Simulation summary

formula, space group, system, functional, remark, result
ordered TiSnS3.5Se0.5, "P3m1, no. 156", -1.2% uniaxial strain along [1-100], DFT-LDA, -, elastic strain energy 1.312 meV per atom; uniaxial stress (tension positive) -1.721 GPa
CHfN4Ti4, "R3m, no. 160", -0.75% biaxial strain in the (0001) plane, PET-OMAD-S (machine-learned potential), -, elastic strain energy 1.533 meV per atom; mean in-plane stress σ_∥ (positive = tensile) -3.386 GPa
w-BN, -, +2% biaxial strain in the (10-10) plane, GFN1-xTB (tight binding), -, elastic strain energy 14.30 meV per atom; mean in-plane stress σ_∥ (positive = tensile) 18.69 GPa
AgCuS, "Cmcm, no. 63", -3.6% biaxial strain in the (010) plane, PBEsol+D3(BJ), doubtful: it relaxed to a cell whose proportions differ from the given one's by over 8%, elastic strain energy 13.36 meV per atom; mean in-plane stress σ_∥ (positive = tensile) -3.713 GPa